Computed values

At the DFT-PBE level, substitutional vanadium on the Si site (site 2 of 2) in ZrSiC2 in P3m1, no. 156 (1/8 substitution) shows a substitution energy of 0.63 eV.

At the DFT-r2SCAN level, P_As (site 1 of 2) in ordered Ga0.5Al0.5As0.75Sb0.25 in C2, no. 5 (1/12 substitution) (remark: doubtful: it includes the strain energy of another functional's geometry) shows a substitution energy of -0.13 eV.

According to DFT-PBE, Lu substituting for Ca in Ca3NbO4 in Pm-3m (1 in 12) (remark: doubtful: it includes the strain energy of another functional's geometry) has a substitution energy of -0.56 eV.

According to DFT (LDA), Si_Al (site 1 of 2) in YScAl2N4 in P2/m, no. 10 (1/8 substitution) has a substitution energy of 1.89 eV.

According to PET-OMat-S (machine-learned potential), Y_Ba in ThCr2Si2-type BaPd2As2 (1/5 substitution) has a substitution energy of -0.27 eV.

According to DFT-PBE, Si_Ga in CuPt-ordered In0.5Ga0.5As (1/7 substitution) has a substitution energy of 1.24 eV.

According to DFT (LDA), S_B (next to 2 B, 3 Fe and 4 Ni) in FeNiB2 in Pmn21, no. 31 (1/16 substitution) (remark: doubtful: it includes the strain energy of another functional's geometry) has a substitution energy of 2.44 eV.

According to DFT-r2SCAN, Se substituting for P in zinc-blende AlP in F-43m (1 in 27) (remark: doubtful) has a substitution energy of 0.54 eV.